DFT results

Within r²SCAN, LaHf2Ir2 in I4/mmm is found to have a Drude plasma energy ħΩ_p of 3.67 eV, a square root of the mean-square Fermi velocity of 3.78 ×10⁵ m/s, a ρ0 × λ of 14.8 ×10⁻¹⁶ Ω m², a ħω_p,min of 3.12 eV, a maximum plasma energy ħω_p of 3.92 eV and a resistivity–mean free path product along the best axis of 13.2 ×10⁻¹⁶ Ω m². Within r²SCAN+U, MgNi4O8 in R-3m is found to have an electron effective mass of 1.50 m0. Within r²SCAN, La2RhIr3Sb4 in P-4m2 is found to have a magnitude of ms(Rh) with SOC of 0.38 μ_B. Within r²SCAN+rVV10, ordered Ba0.5Ca0.5S in R-3m is found to have a B/G of 1.66, a longitudinal wave velocity of 5.13 km/s, a transverse wave speed cT of 2.97 km/s, an average acoustic velocity of 3.29 km/s, a Debye temperature θD of 325 K and a minimum phonon thermal conductivity of 0.68 W/m-K.